DFT results

| compound | symmetry | case | functional | remark | formation enthalpy [eV per atom] |
|---|---|---|---|---|---|
| trigonal ordered AlTe<sub>0.25</sub>Se<sub>0.25</sub>S<sub>0.5</sub> | P3m1 | - | DFT-LDA | doubtful: it includes the strain energy of another functional's geometry | -0.71 |
| hexagonal AuNi | P-6m2 | - | MACE-MPA-0 (machine-learned potential) | - | 0.21 |
| monoclinic NiPdGeSi | Pm | - | RPBE | doubtful: it includes the strain energy of another functional's geometry | -0.37 |
| monoclinic ordered Sn<sub>0.25</sub>Si<sub>0.75</sub>O<sub>2</sub> | C2 | - | DFT (PBE) | doubtful: it includes the strain energy of another functional's geometry | -2.38 |
| Al3P2As | P3m1 | - | revTPSS | - | -0.54 |
| hexagonal ordered K<sub>0.5</sub>Li<sub>0.5</sub>Se | P6<sub>3</sub>/mmc | - | DFT-LDA | doubtful: it includes the strain energy of another functional's geometry | -0.85 |
| orthorhombic Cd<sub>2</sub>PbTe<sub>3</sub> | Imm2 | - | SevenNet-l3i5 (machine-learned potential) | - | -0.38 |
| orthorhombic MgSiAs<sub>2</sub>O<sub>8</sub> | Amm2 | - | DFT (PBEsol) | - | -1.71 |
| Sn2ZrTiO6 | R3m | - | DFT (PBEsol) | - | -2.43 |
| CdSiS3 | - | sheet | DFT-LDA | - | -0.39 |
| Sn2Mo2Se3Te5 | P3m1 | - | MS2 | doubtful: it includes the strain energy of another functional's geometry | -0.17 |
| rhombohedral VHfCN | R3m | - | DFT (PBEsol) | - | -1.15 |